- berndtite (SnS2) in P-3m1, +1.6% biaxial strain in the (10-10) plane, other dimensions held: r²SCAN+D3(BJ) strain energy E_s 3.211 meV/atom, avg. in-plane stress (+ = tension) 1.334 GPa
- Ba2LaTaO6 in R-3, -3% biaxial strain in the (0001) plane: r2SCAN meta-GGA strain energy E_s 19.30 meV/atom, avg. in-plane stress (+ = tension) -5.976 GPa
- Ca2PF in Pmmn, +3% biaxial strain in the (001) plane: PBEsol+D3 strain energy E_s 11.72 meV/atom, avg. in-plane stress (+ = tension) 2.854 GPa
- La3Bi6SbAs2 in C2/m, +1% biaxial strain in the (010) plane, other dimensions held: PET-OMat-S (machine-learned potential) (remark: doubtful: it relaxed to a cell whose proportions differ from the given one's by over 8%) strain energy E_s 2.394 meV/atom, avg. in-plane stress (+ = tension) 1.237 GPa